| Formula | Case | Method | Remark | Initial-state O 1s core-level binding energy shift relative to the O average in the defect-free film [eV] | Initial-state O 1s core-level binding energy shift relative to the same atom in the defect-free structure [eV] |
|---|---|---|---|---|---|
| amorphous InGaZnO4 of low density (5.24 g/cm³) | O atom (bonded to 1 In and 3 Zn; 2.81 Å from the defect) at an O vacancy holding one H (charge -1; as H on metal; the missing O was bonded to 2 Ga and 1 Zn; nearest metals Ga at 1.4 Å, Ga at 1.4 Å, Zn at 1.9 Å, Ga at 3.8 Å and In at 3.8 Å) | r²SCAN | not checked against measurements; a learned potential made the glass; metals trap two of the electrons, and in HSE06 such forms are almost never as stable as charge +1; without the cell's charged background, about 0.2 eV higher per unit of positive charge; with the core hole its sign may differ | 0.10 | -0.23 |